First-principles data

| formula | symmetry | functional | remark | result |
|---|---|---|---|---|
| cubic CdS | F4̄3m | r2SCAN | - | C44 25.79 GPa |
| Ga₃PAsSb | P3m1 | PBE | doubtful | C44 32.90 GPa; Poisson's ratio (Voigt–Reuss–Hill average) 0.234; empirically estimated Vickers hardness 5.562 GPa; longitudinal wave speed cL in a polycrystal 4.666 km s⁻¹; polycrystalline shear wave velocity 2.748 km s⁻¹; Debye temperature ΘD from the average sound velocity 311.0 K |
| Zn2SnSiO6 | R3 | rigid-ion Morse (force field) | - | C44 41.53 GPa; Poisson's ratio (Voigt–Reuss–Hill average) 0.313 |
| Sn₃As₄ | P6₃/m | PET-MAD-S 1.6 (machine-learned potential) | - | C44 13.54 GPa |